Simulation summary

[rSCAN] HfFeS2 (P-31m) (remark: not the ground state; doubtful: it includes the strain energy of another functional's geometry): energy of mixing from HfS and FeS in the P63/mmc structure = -119.4 meV/atom